Compound & Space group & Theory & Remark & Formation energy referenced to the R-3m phases of Sb3Te2 and Sb3Se2 [meV per atom] \\
\hline
Sb3TeSe & P2/m & SG4 & doubtful: the cells may differ in a second way, such as a distortion that only some of them made, so their differences needn't come from the stated change & 5.171 \\